| Compound | Symmetry | Case | Functional | Remark | Result |
|---|---|---|---|---|---|
| vdW stack of 4 WSe2 monolayers in AbA/BcB/AbA/BaB registry | - | sites lettered from the bottom, anions in capitals | HSE06 on r2SCAN+rVV10 geometries | not checked against measurements | zone-center VBM energy with the top-side vacuum level set to zero -5.241 eV; wavefunction weight on layer 1 from the bottom at the valence band edge Ev 12 %; wavefunction weight on layer 2 from the bottom at the valence band edge Ev 45 %; wavefunction weight on layer 3 from the bottom at the valence band edge Ev 36 %; wavefunction weight on layer 4 from the bottom at the valence band edge Ev 8 %; CB edge position (0.53 of the way from the zone centre to K) vs. top vacuum level -3.569 eV |
| am-InGaZnO4 | - | Ga atom (with a share of the trapped electrons; neighbours O at 1.89, 1.90 and 1.95 Å; nearest metal Zn at 2.50 Å; 1.47 Å from the defect) at an O vacancy (charge 0; the missing O was bonded to 1 Ga and 2 Zn; nearest metals Ga at 1.5 Å, Zn at 1.5 Å, Zn at 2.2 Å, Ga at 3.2 Å and Ga at 3.6 Å) | DFT (r2SCAN) | not checked against measurements; a learned potential made the glass; with the core hole its sign may differ | initial-state contribution to the Ga 1s binding energy shift from the average over Ga atoms in the defect-free film -0.07 eV; Ga 1s binding energy shift in the initial-state approximation, relative to the same atom without the defect 0.26 eV |
| gaseous AlMe2(OH)⁺ | - | doublet, cation of: hydroxodimethylaluminium | ωB97X-D3(BJ) | - | highest Hirshfeld spin population among the methyl ligands 0.69; Hirshfeld spin population on the hydroxo ligand 0.02 |
| AuBr⁺ + Br dissociation channel of the isolated, rearranged AuBr2⁺ ion | - | - | ωB97M-V//ωB97X-D3(BJ) | not checked against measurements; includes a large, rough spin-orbit shift; a ground state's spin is unsure; the ion may have a lower form | dissociation energy D_0 1.69 eV |
| monoclinic (P21/c) ZrO2 with La on 12.5% of the cation sites, Si on 6.25% of the cation sites and compensating vacancies on 3.12% of the O sites | - | stress-free, one quasi-random Zr26La4Si2O62 cell | hybrid DFT (HSE06) | - | mean static relative permittivity at constant strain 21.6; smallest principal component of the clamped static dielectric tensor 18.6; intermediate principal static κ at fixed strain 21.7; highest principal component of the static clamped-strain permittivity 24.6 |
| gaseous PtMe3(OH) | - | name: hydroxotrimethylplatinum | r2SCAN-D4//ωB97X-D3(BJ) | not checked against measurements | vertical IP 8.44 eV; adiabatic ionisation potential (AIP) for forming the rearranged cation 7.76 eV; vertical electron affinity (VEA) 0.41 eV; electron affinity (adiabatic, anion in loosely held pieces) 1.50 eV; vertical detachment energy of the anion (weakly bound fragments) 2.70 eV |
| pristine Ru(0001) | - | reaction C2H3O2* → C2H3O* + O* at a full inhibitor layer of acetic acid (bound by AcOH → C2H3O2* + ½ H2; 7.6 per nm²), 1.57 nm² cell | RPBE//r2SCAN+rVV10 | r2SCAN+rVV10 missed its lab check on layers' densities and losses; other bonds change too; the products may lie far above their lowest places | energy of reaction to the adsorbed products 2.47 eV |
| elementary step Ir(CH2CHCCH2)* + * → Ir* + CH2CHCCH2* on Ir(111) | - | - | optB88-vdW//rev-vdW-DF2 | this method puts whole depositions too far uphill | reaction energy with each species adsorbed separately -0.03 eV |
| a-SiCN:H with 39 at.% H (modeled as Si36N22C28H54) | - | reaction Si-C + H2S → Si-SH + H-C of one molecule with one Si-C bond, at one 1.92 Å bond picked for a low transition state, with the attacked Si bonded to 2 N and 2 C, and the leaving C to 1 H and 3 Si at angles of 93°, 102° and 146° to the bond | r2SCAN+rVV10 | barely checked against measurements; the glass is a bond-switching model; probably about 0.2 eV too low, to judge by coupled cluster on molecules; a higher saddle may lie on the way | TS energy (relative to the isolated molecule and bare glass) 0.63 eV; barrier to reaction from the molecule's energetically most favourable state beside the bond 1.10 eV |
| iron-doped HfO2 in the polar Pca2_1 phase, Fe on 18.8% of cation sites with compensating V_O on 4.69% of O sites | - | stress-free, one quasi-random Hf26Fe6O61 cell, single domain, axis 1 the long one and 3 along the polarization as counted from fluorite | DFT-PBEsol | not checked against measurements; the gap is narrow, which makes responses unsure | piezoelectric modulus e33 -1.38 C/m2; piezoelectric modulus e31 -1.47 C/m2; piezoelectric modulus e32 -1.38 C/m2; piezoelectric modulus e15 -0.05 C/m2; piezoelectric modulus e24 0.58 C/m2 |
| amorphous Al2O3 with 7.2 OH per nm² | - | MoOCl4 adsorbed on a full inhibitor layer of ethanol (bound by EtOH + OH* → C2H5O* + H2O; 5.4 per nm²), 1.11 nm² cell, gas at 10 Pa | transition-state theory on optB88-vdW//r2SCAN+rVV10 | not checked against measurements; one patch of a glass that a learned potential made; the slab has a lower form; with estimated vibrations | log10 of the equilibrium fractional coverage by the intact molecule at 400 °C, ignoring reactions -8.1 |
| rutile titanium dioxide | P42/mnm | interstitial C atom (C_{i}) | DD-RSH-CAM | a lower state may be missing; this method missed its lab check on levels | ZPL position for hole capture by a center of charge +3 3.16 eV; Franck–Condon shift for hole capture at charge +3 1.23 eV; average phonon energy ⟨ħω⟩ for hole trapping at a defect of charge +3 84 meV; lower bound on the Huang–Rhys factor S for hole capture in charge state +3 14.7; crossing-point barrier for nonradiative multiphonon hole capture by the center in charge state +3 0.75 eV; PL peak position for radiative hole capture by the +3 charge state 1.92 eV |
| clean TiSi2(001) with the C54 structure | - | reaction HfCl4 → HfCl3* + Cl* at a full inhibitor layer of butanethiol (bound by BuSH → C4H9S* + H*; 5.1 per nm²), 1.57 nm² cell | r2SCAN+rVV10 | not checked against measurements; other bonds change too; the inhibitors move aside, over an unknown barrier; the slab has a lower form | ΔEr for forming the adsorbed products from the non-interacting reactants 1.06 eV |
| zinc-blende aluminum phosphide | - | Si substitutional on P (Si_{P}), charge -1 | hybrid DFT (HSE06) | - | on-site IFC of Si (isotropic) 13.5 eV/Å² |
| Al(C2H5)(acac)* → Al(C2H5)* + acac* on Al3Sc(111) (Al/Sc termination) | - | acac: acetylacetonate | harmonic transition-state theory on rev-vdW-DF2 | this method missed its lab check on barriers; the saddle has no imaginary mode on a rigid slab | base-10 logarithm of the forward reaction rate constant in s⁻¹ at 200 °C 7.7; base-10 logarithm of the forward reaction rate constant in s⁻¹ at 300 °C 8.7; base-10 logarithm of the forward reaction rate constant in s⁻¹ at 400 °C 9.4; log10 of the reverse rate constant in s⁻¹ at 300 °C, per site at unit coverages 8.3 |
| aqueous [Cu(CN)(H2O)3] | - | roughly tetrahedral, singlet, ligand bound by 1 C; ligand, in any protonation state: cyanide | B3LYP-D4/C-PCM with no outer waters | - | length of the O–H bond to the most positive H atom 0.970 angstrom; zero-point energy 205.2 kJ mol⁻¹; CN_Cu 4 |
| aqueous species Ni(CN)(H2O)5⁺ | - | octahedral, triplet, ligand bound by 1 C; ligand, in any protonation state: cyanide | B3LYP-D4/C-PCM with no outer waters | - | highest harmonic vibrational frequency 3830 cm-1 |
| amorphous In-Ga-Zn oxide (In:Ga:Zn = 5:1:3) | - | O atom (bonded to 2 In, 1 Ga and 1 Zn at 1.93 to 2.37 Å), defect-free, quenched sample 4 | LAK on r2SCAN geometries | such values missed their lab check; a learned potential made the glass | nuclear quadrupole coupling constant C_Q of ¹⁷O -1.97 MHz |
| gas-phase reaction AlH(N(CH3)2)2 → AlH2(N(CH3)2) + CH3NCH2 | - | - | ωB97M-V//PBE0-D3(BJ) | this method missed its lab check | ΔH_298K of reaction 168.8 kJ mol⁻¹ |
| amorphous HfO2 on amorphous InGaZnO4 | - | Zn atom (bonded to 5 O at 1.96 to 2.27 Å; 2.7 Å from the defect's centre; 0.3 Å into the amorphous InGaZnO4 from the interface) at an O vacancy with added H (charge +3; 0.2 Å into the amorphous InGaZnO4 from the interface) in a stack | PBEsol ΔSCF on HSE06 geometries | atoms' shifts narrowly missed their lab check; one small model of the interface; includes a wider rearrangement of the stack; atoms move off their sites; the passivant doesn't stay bonded at the defect | Zn 2p binding energy shift relative to the average inside the defect-free amorphous InGaZnO4 -0.18 eV; Zn 2p initial-state shift with respect to the average binding energy in the interior of the amorphous InGaZnO4 without the defect -0.19 eV; final-state relaxation component of the zinc 2p photoemission shift from the average line inside the amorphous InGaZnO4 before the defect is introduced 0.01 eV |
| a 6-atom Ta cluster on Cu(111) | - | lowest form found, unreacted with the surface | DFT-PBEsol | the same calculation in r2SCAN+rVV10 missed its lab check; a larger cell may hold a lower, longer shape; rests on an intact structure that is metastable against reacting with the surface | fragmentation energy into adsorbed clusters of 3 and 3 atoms 3.17 eV |
| amorphous SiO2 with 4.1 OH per nm² | - | reaction O-H* + MoOF4 → O-MoOF3* + HF at a full inhibitor layer of acetic acid (bound by AcOH + OH* → C2H3O2* + H2O; 3.4 per nm²), less one molecule per cell,, 1.45 nm² cell, gas at 10 Pa | transition-state theory on optB88-vdW//r2SCAN+rVV10 | not checked against measurements; one patch of a glass that a learned potential made; the slab has a lower form; with estimated vibrations | log k (base 10, k in s⁻¹) for the surface reaction from the adsorbed state at 400 °C 5.5 |
| Si3Ge (P-4m2) with As on 4.17% of the Si sites (1.5×10²¹ cm⁻³) | - | ordered alloy, periodic array of neutral dopants, site beside 2 Si and 2 Ge, at the undoped r2SCAN lattice, site symmetry mm2, no spin-orbit coupling | DFT (r2SCAN) | the same calculation in HSE06 missed its lab check; another form is close in energy, and other methods may prefer it | calculated change in Eg on adding as many electrons to the undoped host in jellium -0.006 eV |
| gaseous GaMe(AsH3)⁻ | - | doublet, anion of: (arsine)(methyl)gallium | ωB97X-D3(BJ) | more diffuse functions might bind the anion more; the ion is at best metastable | Ga–C separation 2.106 angstrom; Ga–As separation 2.733 angstrom; angle As-Ga-C 88 degrees |
| non-crystalline In–Ga–Zn oxide with [In]:[Ga]:[Zn] = 3:2:1 | - | Zn atom (bonded to 5 O at 1.93 to 2.18 Å), defect-free, quenched sample 2 | HSE06 on r2SCAN geometries | such values missed their lab check; a learned potential made the glass | ⁶⁷Zn NQCC (C_Q) 25.8 MHz |
| VSi2 (vanadium disilicide) | P6222 | anti-site disordering, long-range order parameter 0.90, where 1 is ordered and 0 random | r2SCAN on PBEsol geometries | - | Fermi-level DOS per atom 0.50 states/(eV atom); excess energy per atom over the defect-free crystal 0.111 eV atom⁻¹ |
| aqueous cleavage of the Ge-H bond of GeH(GeH3)2-H (a cluster model of germanium) by HF2⁻ with NH4⁺ | - | 3 further explicit waters, etchant at 1 mol/L, its parts already together, direct path with no adduct | LC-ωPBE-D3(BJ)/SMD//B3LYP-D4 | this method missed its lab check; the change with temperature is unreliable; ωB97M-V's barriers for Ge and SiGe are far above those from measured etch rates | log10 of the per-bond transition state theory rate in s⁻¹ at 80 °C with 1 M preformed etchant complex -8.3 |
| bare, unpassivated (100) TiN | - | O atom (bonded to H and C; donating an H bond to N) of intact adsorbed acetic acid, coverage 0.86 per nm² | RPBE ΔSCF on r2SCAN+rVV10 geometries | not checked against measurements; the hole is probably overscreened in this small cell | O 1s BE shift (adsorbate-free surface WF added, ref. O bound to H and C in AcOH gas) -3.79 eV |
| parallel-stacked MoSe2-on-WSe2 heterobilayer in the AbA CaC configuration | - | sites lettered from the bottom, anions in capitals, strained to a common lattice, doped by two symmetric gates, carriers at 300 K, atoms held fixed, steps are vacuum above minus below, each extrapolated to the plane midway between the outermost atoms | rev-vdW-DF2 with spin-orbit coupling | the same calculation in r2SCAN+rVV10 missed its lab check | ΔV at nh = 3×10¹³ cm⁻² -142.3 mV; ΔV at nh = 1×10¹³ cm⁻² -59.5 mV; ΔV at nh = 0.3×10¹³ cm⁻² -9.6 mV; built-in potential step without free carriers 12.8 mV; electrostatic potential step at ne = 0.3×10¹³ cm⁻² 1.6 mV; electrostatic potential step at ne = 1×10¹³ cm⁻² -21.8 mV |
| gas-phase reaction SnH3(iBu) → SnH2 + isobutane | - | - | r2SCAN-D4//PBE0-D3(BJ) | not checked against measurements | single-step enthalpy barrier at 298 K 201.4 kJ mol⁻¹ |
| AlN, layered hexagonal, buckling suppressed by constraint, Sc dopant on 25% of cation sites | - | clamped to the wurtzite phase's (0001) plane at 0% biaxial strain, one quasi-random Al36Sc12N48 cell | DFT-PBEsol | the same calculation in HSE06 missed its lab check | calculated bandgap (counting any defect levels) 1.58 eV |
| the gas-phase dissociative ionization e⁻ + Nb(NtBu)Cl → NbCl + NtBu⁺ (rearranged) + 2 e⁻ | - | - | PBE0-D3(BJ)//ωB97X-D3(BJ) | not checked against measurements | thermochemical reaction threshold ΔE(0 K) 11.19 eV |